Computed values

With hybrid DFT (HSE06), we obtain for CaLaAuSSe<sub>2</sub> [Cmcm, No. 63] (pressure: 8 GPa) a calculated minimum direct band gap of 1.978 eV.
With hybrid DFT (HSE06), we obtain for ZnWO<sub>4</sub> (zinc tungstate) [P2/c, No. 13] (+2% axial strain along [001] at fixed cross-section) a calculated band gap E<sub>g</sub> of 4.5 eV.
With PET-MAD-S 1.6 (machine-learned potential), we obtain for SbIn<sub>3</sub>S<sub>4</sub>Te<sub>2</sub> [Cm, No. 8] a polycrystalline shear modulus in the Voigt-Reuss-Hill approximation of 8.92 GPa, an E<sub>VRH</sub> of 22.95 GPa, a VRH Poisson's ratio of 0.286, a longitudinal sound velocity v<sub>l</sub> (polycrystalline) of 2.622 km/s, a polycrystalline transverse sound velocity of 1.434 km/s and a Debye temperature (elastic) of 149.1 K.
With GFN1-xTB (tight binding), we obtain for ordered Ge<sub>0.875</sub>Si<sub>0.125</sub> [P-4m2, No. 115] a mean atomic volume of 24 Å³/atom.
Calculations on InGaAlP<sub>3</sub> [I4mm, No. 107] with SCAN (remark: doubtful: it includes the strain energy of another functional's geometry) yield a formation energy per atom of -0.1 eV/atom.
Calculations on TiCoSi [P-62m, No. 189] ([11-20]–[0001] shear strain: +2.25%) with vdW-DF-cx yield a density of states N(E) averaged over approximately E<sub>F</sub> ± 0.2 eV of 0.716 states/eV per atom.
Calculations on AgCd [Pm-3m] (+1.5% biaxial strain in the (001) plane) with SCAN (remark: doubtful) yield a strain-induced change in total energy of 1.238 meV atom⁻¹.
With HSEsol, we obtain for C<sub>4</sub>H<sub>8</sub>N<sub>10</sub>O<sub>8</sub> [P-1, No. 2] (pressure: 6 GPa) a calculated minimum direct band gap of 3.666 eV and a hole effective mass m<sub>h</sub>* harmonically averaged over directions of 2.857 mₑ.